| crystal | space group | system | theory | result |
|---|---|---|---|---|
| Nb5B6 | Cmmm | - | mBEEF | DOS within ~0.4 eV of EF 0.276 states/eV per atom |
| ordered Zr0.5Ti0.5Co | P4/mmm | P4/mmm configuration, 67% heteroatomic pairs | DFT (PBEsol) | DOS within ~0.4 eV of EF 1.153 states/eV per atom; spin polarization around the Fermi energy 2.55 %; largest atomic spin magnetic moment 0.597 μB; energy relative to the ordered Fm-3m structure -0.892 meV/atom |
| Hf4TiSe8Te2 | P3m1 | - | v2-sregTM | DOS within ~0.4 eV of EF 0.270 states/eV per atom |
| Fe2CoPt8 | C2/m | - | BEEF-vdW | DOS within ~0.4 eV of EF 0.855 states/eV per atom; spin polarization around the Fermi energy -20.60 %; largest atomic spin magnetic moment 3.076 μB |